Calculated properties

r2SCAN meta-GGA predicts that W substituting for Ni at the Σ5 (310)[001] symmetric tilt grain boundary in NiAl with the CsCl structure (replacing Ni at the most compressed boundary site, coverage of one solute atom per 0.78 nm²) (remark: not checked against measurements) has an E_seg vs. substitutional solute in bulk NiAl (E_seg < 0: segregation favored) of -0.08 eV.

r2SCAN meta-GGA gives Sn-for-Ni substitution at the coincidence-site-lattice interface of NiAl(110) with O-terminated α-quartz SiO2(0001) (solute at an Ni site, 1.6 Å from the interface plane, 1.74 nm² of interface per solute atom, matching 15:8 surface unit cells, rotated 30°, SiO2 at 2.9% and 0.8% strain) (remark: not checked against measurements; an idealized interface, with no sites tried inside the SiO2; the partner has distorted) an E_seg vs. substitutional solute in bulk NiAl (E_seg < 0: segregation favored) of -4.43 eV.

r2SCAN meta-GGA predicts that Mn in place of Al at the NiAl(110) / 3C-SiC(111) (Si-terminated) coincidence interface (1 solute per 1.16 nm², 10:14 surface unit cell match, twist angle 10.9°, SiC strain 1.4% and -0.6%) (remark: not checked against measurements; an idealized interface, with no sites tried inside the SiC) has a minimum segregation energy over all sites, relative to a substitutional site in bulk NiAl (negative if bound) of -0.25 eV.

r2SCAN meta-GGA predicts that substitutional P on the Ni sublattice at the NiAl(110)/N-terminated wurtzite AlN(000-1) coincidence interface (solute at an Ni site, 1.7 Å from the interface plane, 0.93 nm² of interface per solute atom, matching 8:11 surface unit cells, rotated 12.4°, AlN at 3.7% and -2.7% strain) (remark: not checked against measurements; an idealized interface, with no sites tried inside the AlN; the solute relaxes over 1 Å off that site) has an E_seg vs. substitutional solute in bulk NiAl (E_seg < 0: segregation favored) of -2.29 eV.

r2SCAN meta-GGA gives Mn substituting for Al at the NiAl(110)/Ta-terminated WC-type TaN(0001) coincidence interface (solute at an Al site, 3.3 Å from the interface plane, 1.51 nm² of interface per solute atom, matching 13:20 surface unit cells, rotated 16.1°, TaN at 1.5% and -0.6% strain) (remark: not checked against measurements; an idealized interface, with no sites tried inside the TaN) an E_seg vs. substitutional solute in bulk NiAl (E_seg < 0: segregation favored) of -0.10 eV.